optB88-vdW//PBE0-D3(BJ) gives the gas-phase reaction Ta((CH3)3CN)(N(CH3)2)3 → Ta((CH3)3CN)(CH3NCH2)(N(CH3)2) + HN(CH3)2 (remark: not checked against measurements) a ΔH_r(T = 298 K) of 261.0 kJ mol⁻¹.
PBE0-D3(BJ) gives the gas-phase reaction SiH3N(C(CH3)(NCH(CH3)2))(CH(CH3)2) → SiH3N(C(CH3)(NCHCH3))(CH(CH3)2) + CH3 (remark: not checked against measurements) a ΔH_r(T = 298 K) of 299.4 kJ mol⁻¹ and a reaction entropy ΔS at T = 298 K and p = 1 bar of 179 J/(mol K).
PW6B95-D3(BJ)//ωB97X-D3(BJ) gives vapor-phase ligand exchange between MoO₂I₂ and SiH₃N(CH₃)₂ giving MoO₂(N(CH₃)₂)I and SiH₃I (remark: not checked against measurements) a ΔH_r(T = 298 K) of -17.1 kJ mol⁻¹.
CCSD(T)//PBE0-D3(BJ) predicts that the gas-phase reaction SiPh(OMe)3 + HF → SiPhF(OMe)2 + MeOH (remark: not checked against measurements) has a 298 K reaction enthalpy of -36.0 kJ mol⁻¹.